Simulation summary

1. reduced-density amorphous InGaZnO$_{4}$ (ρ = 5.53 g cm⁻³), Ga atom (bonded to 4 O; 2.90 Å from the defect) at interstitial H (charge +1; as a hydroxyl; nearest metals Ga at 2.4 Å, In at 2.7 Å, Ga at 2.8 Å, Zn at 2.9 Å and Ga at 2.9 Å): LAK on r²SCAN geometries (remark: such values missed their lab check; a learned potential made the glass) quadrupole interaction constant C_Q of the ⁷¹Ga nucleus 23.8 MHz